DFT results

SbAsSSe2 (C2/m) by rev-vdW-DF2 -> bulk modulus 38 GPa
In4S2Te3Se (P1), +1% biaxial strain in the (010) plane by hybrid DFT (HSE06) -> longest distance from Te to its first shell of neighbours 2.852 Å, strain normal to the (010) plane -0.703 %
ZrPtSi (F-43m) by DFT (r2SCAN) -> energy of formation -1.1 eV per atom
ScAg3As2O8 (C2/m) by SevenNet-0 (machine-learned potential) -> volume 14 Å³ per atom
CdInPSe (R3m), -3% strain applied along the [0001] axis by DFT (PBEsol) -> volume 26 Å³ per atom
In2Al3P2Sb3 (R3m), at 1 GPa by r2SCAN+SOC -> volume 27 Å³ per atom
MgZr2Rh (P4mm) by DFT (r2SCAN) -> lattice constant a 3.252 Å, lattice constant c 7.439 Å, density 6.535 g/cm³, mean distance to the nearest neighbour 2.851 Å, shortest distance from Zr to its first shell of neighbours 2.748 Å, longest distance from Zr to its first shell of neighbours 3.830 Å
ScCu2Au2Sn (Imm2) by PET-MAD-S 1.6 (machine-learned potential) -> volume 17 Å³ per atom